complexation reaction [Ti(H3SiO4)(OH)3(H2O)2] + H4SiO4 ⇌ [TiO(H3SiO4)2(H2O)3] + H2O in aqueous medium, ligand, in any protonation state: silicate | r²SCAN-D4/SMD//B3LYP-D4 with no outer waters (remark: not checked against measurements, and ωB97M-V/SMD's mean absolute error on binding constants is 8.1 log units) | log_10 K (25 °C) -0.8
isolated neutral Sr–Te atom pair, state: lowest found, ratio: interaction energy / unscreened nuclear repulsion energy | scalar-relativistic r²SCAN (remark: not checked against measurements) | screening function φ(0.3 Å) 0.121 | screening function φ(0.35 Å) 0.0970 | screening function φ(0.4 Å) 0.0765 | screening function φ(0.45 Å) 0.0612 | screening function φ(0.5 Å) 0.0502 | screening function φ(0.6 Å) 0.0350
HfZrO4 [Pc, monoclinic], V_Zr center, atomically ordered alloy, global-minimum geometry for each charge state q | DD-r²SCAN (remark: not checked against measurements) | lowest principal value of the elastic dipole tensor for q = -2, EF = E_VBM (positive = expansive) -3.5 eV | second-largest principal value of the elastic dipole tensor Pij at q = -2 with the Fermi level at the valence band edge (positive sign for expansion) 8.1 eV | highest principal component of the elastic dipole tensor, P_max (charge state -2, Fermi level at the valence band maximum, positive for expansion of the host) 19.0 eV
an O vacancy holding one H in amorphous In-Ga-Zn oxide (In:Ga:Zn = 10:1:1), mean over sites | HISS (remark: a learned potential made the glass; not checked against measurements; in r2SCAN it would probably ionise first at some sites) | minimum barrier for a single hop converting M–H to hydroxyl, q = +1 1.33 eV | lowest single-jump barrier, M–H → M′–H, charge +1 1.73 eV
NO adsorbed on W(110), 1.14 nm² of surface per periodic cell | rev-vdW-DF2 | WF at 7.0 per nm² 6.36 eV | Bader net charge per adsorbed species (mean) at 7.0/nm² -1.24 e | WF at 8.8 per nm² 6.28 eV | Bader net charge per adsorbed species (mean) at 8.8/nm² -0.99 e | WF at 10.5 per nm² 6.67 eV | Bader net charge per adsorbed species (mean) at 10.5/nm² -0.94 e
AlSb, Si_Al center, +1 charge state, 1 × 10²⁰ defects per cm³, excluding phonon scattering by free carriers | HSE06 (partly with r²SCAN force constants) + T-matrix and Boltzmann transport (remark: the same calculation in r2SCAN missed its lab check on dopants that give free carriers) | lattice thermal conductivity at 300 K with defect scattering from the mass difference only 68.5 W/m-K
peroxo species hosting self-trapped holes (charge state +2) in amorphous In-Ga-Zn-O (cation composition 2:1:3), on atoms within a few Å of an O site at the top of the valence band, originally bonded to Zn at 2.00 Å, Zn at 2.00 Å, Zn at 2.05 Å, In at 2.14 Å, Fermi level at the conduction band minimum, against the perfect film | r²SCAN (remark: a learned potential made the glass; not checked against measurements, and a related check on crystals missed; one site in one model; the holes would rather be in the valence band) | formation energy in charge state +2 2.50 eV
monoclinic HfO2, V_Hf–V_O, charge -1, spin 1/2, on the O site with 3 Hf at a mean 2.08 Å, about C1 symmetry, nucleus: Hf with 7 O at 2.01 to 2.26 Å, 2.12 Å from the atom with the most spin | r²SCAN on HSE06 geometries (remark: this charge is never the stable one; the isotropic part lacks core polarization) | ¹⁷⁷Hf Fermi contact hyperfine interaction -22.8 MHz | ¹⁷⁷Hf anisotropic hyperfine parameter b (A∥ = a + 2b) -0.83 MHz
clean Si0.5Ge0.5(100)-p(2×2) with buckled dimers and adsorbed H2O2, coverage 0.82 per nm², reacted: split into OH (on Ge and Si) and OH (on Si), 1 O-O bond opened | rev-vdW-DF2//r²SCAN+rVV10 (remark: the same calculation in r2SCAN+rVV10 missed its lab check; one random arrangement of the alloy; other products may be lower) | reactive adsorption energy relative to the gas-phase molecule (negative = exothermic) -5.75 eV
W5Si3 [I4/mcm, tetragonal], 0.2 at% W above stoichiometry | PBEsol + dilute-defect thermodynamics (remark: the same calculation in r2SCAN missed its lab check on diffusion in compounds) | total effective activation energy (vacancy formation plus migration) for diffusion perpendicular to the c axis by W vacancies at 300 °C 5.33 eV | basal-plane apparent activation energy for diffusion by the Si interstitial mechanism at 300 °C, formation plus migration 6.94 eV
TiN(100) (clean surface), reaction RuCp2 → C10H9Ru* + H* (by C-H scission, on the surface's metal atoms; RuCp2 = bis(cyclopentadienyl)ruthenium) at a full inhibitor layer of pyridine (bound by pyridine → C5H4N* + ½ H2; 4.5 per nm²), 10 Pa gas pressure, 1.78 nm² cell | transition-state theory on r²SCAN+rVV10 (remark: not checked against measurements; from a constrained structure, not a true saddle; other bonds change too; the final products' energy is unknown; with estimated vibrations) | log10 of the net rate per site in s⁻¹ at 150 °C, for this reaction in the absence of competing ones -47.9 | log10 of the net rate per site in s⁻¹ at 250 °C, for this reaction in the absence of competing ones -38.7 | log10 of the net rate per site in s⁻¹ at 350 °C, for this reaction in the absence of competing ones -32.4
hydrogenated amorphous silicon nitride (SiN:H) with 20% H (modelled as Si44N62H26), reaction Si-H + CH3OH → Si-OCH3 + H2 of one molecule with one Si-H bond, at one 1.49 Å bond picked for a low product, with the attacked Si bonded to 1 H and 3 N, and the leaving H to 1 Si, with the molecule beside it, before it reacts | r²SCAN+rVV10 (remark: the glass is a bond-switching model) | q_Bader(attacked Si) 2.98 e | partial charge (Bader) on the leaving H -0.67 e | Bader charge of the molecule-derived O -1.16 e | AIM charge on the hydrogen atom being transferred 0.60 e
glassy InGaZnO4, H atom (neighbours Zn at 1.78 Å (which has 4 O); nearest O at 2.42 and 2.59 Å) with the most spin in its sphere at interstitial H (charge 0; as H on metal; nearest metals Zn at 1.8 Å, Zn at 2.7 Å, Ga at 3.0 Å, Ga at 3.3 Å and Ga at 3.3 Å) | r²SCAN (remark: a learned potential made the glass; this form is never the stable one in HSE06) | ¹H isotropic hyperfine parameter a 1113 MHz | weakest principal hyperfine coupling to the hydrogen-1 nucleus 1111 MHz | principal value of A(¹H) with the second-largest magnitude 1113 MHz | largest-magnitude eigenvalue of the ¹H hyperfine matrix 1115 MHz
the gas-phase reaction Zr(OiPr)4 + H2O → Zr(OH)(OiPr)3 + iPrOH | ωB97M-V//PBE0-D3(BJ) (remark: not checked against measurements; a structure keeps a stray imaginary mode) | ΔrH(298 K) 10.7 kJ/mol | ΔG (298 K, 1 bar) -1 kJ/mol | ΔG (500 K, 1 bar) -10 kJ/mol | ΔG (700 K, 1 bar) -19 kJ/mol
single Ni atom adsorbed on Cu(111) | GGA-PBEsol (remark: the same calculation in r2SCAN+rVV10 missed its lab check on metal adatoms) | Eb of the adatom relative to the free atom (negative = bound) -3.609 eV
the aqueous cleavage of the Si-Si bond of Si(SiH3)(OH)F-SiH3 (a cluster model of silicon) by F⁻, 3 further explicit waters, etchant at 1 mol/L, associative path | r²SCAN-D4/SMD//B3LYP-D4 (remark: this method missed its lab check; the change with temperature is unreliable) | decadic logarithm of the Eyring–Polanyi rate per bond in s⁻¹ at 80 °C with etchant at 1 mol dm⁻³ 5.2
pristine NiAl (110) facet, surface Ni atom (bonded to 6 Al and 4 Ni, and to Ti of the adsorbate; 0.1 Å below the adsorbate-free surface's top heavy atom; one of 2 alike) beside intact adsorbed Ti(NMe2)4, areal coverage of 1.08 per square nanometer | r²SCAN on r²SCAN+rVV10 geometries | Bader charge on Ni in the ground state -1.77 e | Q_Bader of Ni (final state, incl. core-hole charge) -0.98 e
m-ZrO2, Te_O center, on O bonded to 4 Zr at 2.21 Å on average, magnetization 1 μB per cell at charge +5 and 0 μB per cell at charge +4, not the lowest-energy form at charge +5 | r²SCAN (remark: it has rearranged away from the named sites; one charge is never the lowest (negative U); an unsure charge correction) | generalized coordinate change ΔQ, charge states +5/+4 2.90 amu^½ Å | ΔR_max between charge states +5 and +4 0.18 angstrom
Si-terminated fluorite CoSi2(111) / Si-terminated fluorite NiSi2(111) junction, bottom-up layer order, up to 0.7% applied strain, close-packed rows parallel | RPBE (remark: the same calculation in r2SCAN missed its lab check; an idealized interface) | adhesion energy of NiSi2 on CoSi2 2.32 J/m^2
(111) face of bare gold, ordered monolayer of the thiol C6HF5S (R-SH → RS* + ½ H2, R = pentafluorophenyl), packing density 2.75 molecules/nm², 1 per supercell | r²SCAN+rVV10 on rev-vdW-DF2 geometries (remark: not checked against measurements; without the herringbone reconstruction) | substrate work function before coating 5.28 eV
GaN, Er_Ga center, neutral defect, directionally averaged | r²SCAN + T-matrix and Boltzmann transport (remark: this method missed its lab check) | concentration of defects at which the phonon thermal conductivity at 300 K falls by 10% 3e+18 cm^-3 | concentration of defects at which the phonon thermal conductivity at 300 K falls by 50% 6e+19 cm^-3
addition reaction WOF4 + BH3 → WH(BH2O)F4 in the gas phase | ωB97X-D3(BJ) | W partial charge in the first reactant (Hirshfeld scheme) 1.01 e | B–H bond length (reacting bond, second reactant) 1.20 angstrom | Mayer bond order (MBO) of the reactive B–H bond in the second reactant 0.98 | Hirshfeld charge of the boron atom in the second reactant 0.18 e
SH⁻ + Zr DEA channel of gaseous Zr(SH) | PBE0-D3(BJ)//ωB97X-D3(BJ) (remark: not checked against measurements; a ground state's spin is unsure; an atom's spin-orbit lowering may be too small; the neutral has a lower form) | thermochemical threshold at 0 K 1.67 eV
fluorine-terminated (0001) surface of α-quartz SiO2 (9.7 F atoms per nm²), etch step (*O)SiF3 + HCl(g) → *OH + SiClF3(g) (HCl breaking the last Si-O back bond; once the site has reacted with 1 HF), computational cell spanning 1.44 nm² in the surface plane | r²SCAN+rVV10 (remark: one edge is a state of the slab's back) | pre-reaction highest occupied energy level of the slab with respect to vacuum -9.24 eV | lowest unoccupied orbital energy of the initial slab on the absolute vacuum scale -2.67 eV | E_HOMO − E_vac of the slab (after the step, any gaseous product desorbed) -8.91 eV